With HSE, we obtain for the (100) surface plane of Sc3AsTe (P2_1/m, No. 11) (t_film = 12.8 Å) (remark: doubtful: it includes the strain energy of another functional's geometry) a surface energy of 0.95 J/m².